Calculated properties

1. ZnAl$_2$GeN$_4$ (I$\bar{4}$), temperature: 600, doping: 21: r²SCAN ratio of the best axis's peak power factor with electrons at 600 K to the worst axis's at that doping 1.1, complexity factor with 10²¹ holes per cm³ at 600 K 7.0, ratio of the best axis's peak power factor with holes at 600 K to the worst axis's at that doping 2.5
2. Cu$_2$CdSiS$_4$ (Pmc2$_1$): Boltzmann transport at a constant relaxation time (r²SCAN's bands fitted to HSE06's, with spin-orbit coupling) ratio of the best axis's peak power factor with electrons at 600 K to the worst axis's at that doping 1.6, ratio of the best axis's peak power factor with holes at 600 K to the worst axis's at that doping 8.0, complexity factor with 10²¹ holes per cm³ at 600 K 1.3